Computed values

formula  symmetry  system  method  remark  result
beta-Si3N4  P63/m  Al on Si's site next to Si on N's site, in its lowest form at each charge  DD-r²SCAN  the pair may not be bound; not checked against measurements  P_min (q = -2, EF at VBM), lowest principal value of the elastic dipole tensor Pij (P > 0 for expansion) 11.2 eV; intermediate principal value of the elastic dipole tensor (positive = expansive) for charge state -2, Fermi level at the VBM 29.1 eV; largest principal value of the elastic dipole tensor in charge state -2 with the Fermi level at the VBM (positive for lattice expansion) 36.0 eV
AlN(0001) with NH2 (θ = 3/4) and NH3 (θ = 1/4) coadsorbed on separate top-layer Al atoms  -  surface Al atom (bonded to 3 N, and to O of the adsorbate; 1.9 Å below the adsorbate-free surface's top heavy atom) beside reacted CO2 (turned into CH2NO2 (with NH2 from the slab, on Al)), coverage 1.00 per nm²  r²SCAN+rVV10  the slab has an unscreened polarization field; other products may be lower  bonded Al–N distance 1.88 Å; aluminum–oxygen bond distance to the adsorbate 1.77 Å
H-terminated Si(110) with an additional 3.2 H per nm²  -  recoil ejection of H from the surface, kick along the outward normal to the H atom, which has 1 H-Si bond to the surface and is outermost, 1.25 nm² cell at 0 K  r²SCAN+rVV10 on r²SCAN geometries  the same calculation in r2SCAN missed its lab check on differences between elements' cohesive energies  unrelaxed removal energy of neutral H (all atoms fixed) 3.83 eV
Ge(100)-(2×1) with one OH and one H on each dimer (OH all on the same side of the row) and adsorbed NO  -  coverage 0.78 per nm², reacted: its N on 2 Ge, inserted into a surface bond, and in the surface 1 Ge-Ge bond opened  ωB97M-V//r²SCAN+rVV10  not checked against measurements; other products may be lower  reactive adsorption energy from the gas (negative if exothermic) -0.65 eV
SiO2 on polar 4H-SiC surfaces  -  C dangling bond (backed by three Si) with added Cl (charge 0; 0.1 Å into the 4H-SiC from the interface at the C face (000-1) of 4H-SiC; nearest its centre are C at 0.9 Å, Cl at 0.9 Å and Si at 2.2 Å) in a stack  PBEsol on HSE06 geometries  atoms' shifts narrowly missed their lab check; one small model of the interface  C 1s ΔBE due to the defect (initial state, single atom, r = 3.2 Å from the defect centre) 0.07 eV; O 1s ΔBE due to the defect (initial state, single atom, r = 3.2 Å from the defect centre) -0.17 eV; Si 2p ΔBE due to the defect (initial state, single atom, r = 3.2 Å from the defect centre) -0.15 eV; O 1s ΔBE due to the defect (initial state, single atom, r = 3.3 Å from the defect centre) -0.23 eV; O 1s ΔBE due to the defect (initial state, single atom, r = 3.6 Å from the defect centre) -0.03 eV; mean initial-state C 1s core-level shift (CLS) in binding energy due to the defect for 3 atoms at 3.7 Å from its centre 0.05 eV
In0.5Ga0.5As (110) surface, bare before adsorption, with 11.0 × 10¹⁴ Cl atoms/cm² adsorbed  -  reaction Cl(g) → Cl(surface), 1.46 nm² cell  rev-vdW-DF2//r²SCAN+rVV10  r2SCAN+rVV10 missed its lab check on metals; a rebuilt layer, which a real surface needn't reach; the alloy is an ordered stand-in  mean energy change of the reaction on going from zero to this coverage -2.98 eV
4H-SiC  -  complex formed by scandium substituting for silicon and a silicon-site vacancy, on the quasi-cubic site of Si and the quasi-cubic site of Si, net spin 1 μB at charge 0 and 2 μB at charge -1  HISS  the same atoms are lower as another defect; the spin is unsure; may be a broken-symmetry spin state; from an extrapolated curve; such barriers missed their lab check, and real ones can be far lower  classical barrier to hole trapping by the defect in charge state -1, from configuration-coordinate curves 0.40 eV
hydroxylated anatase TiO2(001), with 4.7 terminal OH per nm²  -  F atom (bonded to Mo; F-Mo 1.83 Å; one of 2 alike) of intact adsorbed MoF6, coverage 0.78 per nm²  PBEsol ΔSCF on r²SCAN+rVV10 geometries  not checked against measurements; the real surface's full reconstruction is left out; at best metastable, as a reacted form is lower  F 1s core-level shift (CLS) from the line of F bound to Mo in gas-phase MoF6 -2.16 eV